Simulation summary

Compound & Symmetry & Functional & Hole eff. mass (directional harmonic avg.) [m₀] \\
\hline
ordered Mg$_{0.5}$Cd$_{0.25}$Zn$_{0.25}$O & No. 38 & r2SCAN & 1.025 \\
Ba2 K1 O1 Sb1 & No. 123 & r2SCAN & 0.233 \\